Simulation summary

formula, symmetry, functional, formation energy [eV/atom]
HfCo2SiC, Cmcm, r²SCAN, -0.5